DFT results

DFT-r2SCAN predicts that Mn on the W site in TaWMo3N5 (#156) (1 out of 4) (remark: doubtful) has a net spin moment of the cell of 3.772 μB.

HSEsol predicts that Mo on the Cu site in orthorhombic SrCuO2 (1 out of 8) has a largest spin moment on one atom of 0.667 μB.

DFT-PBEsol gives AgAlSnSe4 (Imma) an energy of formation of -0.48 eV per atom.

DFT-r2SCAN gives Ba2Ca3Ag2 (#12) an energy of formation of -0.16 eV per atom.

DFT-PBEsol gives CaNi4Sn2(101) surface (#140) (d_slab = 10.9 Å) a work function of 4.03 eV.

r²SCAN+D3(BJ)+SOC predicts that Hf4ZnN3 (#194) has a density of states within about 0.4 eV of the Fermi level of 0.319 states/eV per atom.

DFT (LDA) predicts that Sb on the Sn site (site 2 of 2) in AgCu5Sn2 (#25) (with 25% antimony) has a density of states within about 0.4 eV of the Fermi level of 0.249 states/eV per atom.

DFT-PBEsol gives ordered Sr0.5Ca0.5S (#141) an elastic Debye temperature of 385.6 K.

AM05 gives NiPtO3(11-20) surface (#148) (d_slab = 7.7 Å) (remark: not the ground state) a largest spin moment on one atom of 1.287 μB.

DFT-HSE06 gives neutral antisite W on the Zn sublattice in W2Rh3Zn (#123) (24 atoms per supercell, pure elements as reference) (remark: doubtful: it includes the strain energy of another functional's geometry) a defect formation energy of 1.22 eV.

PET-OMat-S (machine-learned potential) predicts that a neutral Ru interstitial in 6H-perovskite Ba3LaRu2O9 (30 atoms per supercell, pure elements as reference) has a defect formation energy of 3.51 eV.

DFT-PBEsol predicts that Co on the Ir site in Ca5Ir3O12 (#189) (1 out of 6) (remark: doubtful: the cells may be in different spin or electronic states, so their differences needn't come from the stated change) has a substitution energy of 0.13 eV.